Formula, Symmetry, Functional, Remark, m_e* [m_e]
LaCN2I, P21/m, r2SCAN, doubtful: two programs disagree under PBEsol, 1.79
InSiS₃, C2/m, SG4, -, 0.50
MgZnSn2As4, Pc, PBEsol+U, doubtful: the gap is so narrow that the bands may be inverted, 0.03
Ba₂Mg₃O₅, Immm, TASK, -, 0.65
CdPbTeO₆, P312, PBEsol, -, 0.18
YSbO4, Cmmm, LDA, -, 0.33
Zn₂HfSiO₆, R3, r2SCAN, -, 0.38
Mg2SiTeSe3, Cm, HLE16, -, 1.21
K2CdBr4, C2/m, r2SCAN, -, 0.37
magnesium hafnate, C2/m, WC, -, 0.40
MgTiRhTl, F4̄3m, MS1, -, 1.26
Ba2Ca2P2O, I4/mmm, SCAN, -, 0.26
HfSi₄C₅, P3m1, PBEsol+SOC, -, 2.85
Tl3TeBr, C2/m, rVV10, -, 0.45
Cs₂Ag₂ThS₄, C2/m, r2SCAN, -, 0.68
MgCd₃TeS₂Se, Pm, optB88-vdW, -, 0.11
Y₂C₃N₆, C2/m, PBEsol, -, 0.78
CsLiSnBr₂Cl₄, C2, r2SCAN+D3(BJ), -, 1.14
Sc2S2Te, Immm, LAK, -, 0.75
Al₂Sn₄O₁₁, P1̄, PBEsol, -, 0.25
Sr2H2BrI, P4mm, HSEsol, doubtful, 0.45
CsGeSbCl₆, P312, LDA, -, 0.77
Ca2Y2AgAuTe6, Amm2, r2SCAN+D3(BJ)-ATM, -, 0.60
CsHgBiF₆, P3, r2SCAN, -, 2.02
AgGaSe₂O₈, C2/m, r2SCAN+D3(BJ)-ATM, -, 0.41
Mg2In2Se3Te2, P-3m1, r2SCAN+D3(BJ), -, 0.29
Mg₂Cd₃SSe₄, R3m, PBEsol, -, 0.11
MgCdAl₄O₈, F4̄3m, PBEsol, -, 0.34
Na₂Ga₂SSe₃, C2, AM05, -, 0.24
GaAl₄As₂Sb₃, I4̄m2, vdW-DF-cx, doubtful, 0.19
In₂AlP₂As, Cm, PBEsol, -, 0.08
LiIrS₂, P6₃/mmc, TPSS, -, 0.41